First-principles data

formula & space group & case & method & superconducting transition temperature at a doping of 0.1 electrons per atom [K] & critical temperature for superconductivity in anisotropic theory under n-type doping of 0.1 electrons per atom [K] & λ$_{ep}$ (electron-doped, 0.1 e⁻/atom) & Allen-Dynes logarithmic average frequency ω$_{ln}$ for n-type doping of 0.1 carriers per atom [meV] \\
\hline
rock salt NaCl & Fm-3m & carriers: electrons, per-atom: 0.1 & PBEsol & 2.9 & 2.7 & 0.60 & 11.1 \\